LAK on r2SCAN geometries run on amorphous InGaZnO4 generated with a cooling rate of 270 K/ps, O atom (bonded to 2 Ga and 1 Zn; 3.08 Å from the defect) at an O vacancy holding two H (charge 0; as two H on metals; the missing O was bonded to 3 Zn; nearest metals Zn at 1.6 Å, Zn at 2.1 Å, Zn at 2.3 Å, Zn at 3.1 Å and In at 3.7 Å) (remark: such values missed their lab check; a learned potential made the glass) finished: ¹⁷O QCC (C_Q) = 4.08 MHz